First-principles data

Ag6ZnAl5 (C2/m) by r2SCAN → mean Bader charge (Ag) -0.61 e, mean Bader charge (Zn) -0.02 e, mean Bader charge (Al) 0.74 e
rhombohedral La6RuRhPt2 (R3) by r2SCAN → electrons per atom (filled shells, La 5d) 2.0, band centre from the Fermi level (filled shells, La 5d) -2.17 eV, electrons per atom (filled shells, La 4f) 0.2, band centre from the Fermi level (filled shells, La 4f) -2.17 eV, electrons per atom (filled shells, Ru 4d) 7.5, band centre from the Fermi level (filled shells, Ru 4d) -1.95 eV